Task: estimate the r2SCAN ΔSCF result for a random atom in indium zinc oxide (amorphous, 1 In per 3 Zn) (defect-free) (remark: not checked against measurements; a learned potential made the glass).
Answer: core-level Zn 2p binding-energy shift (relative to its element's mean in the defect-free film, mean over the 10 sites where it's bonded to 4 O) -0.04 eV and core-level Zn 2p binding-energy shift (relative to its element's mean in the defect-free film, mean over the 4 sites where it's bonded to 5 O) 0.01 eV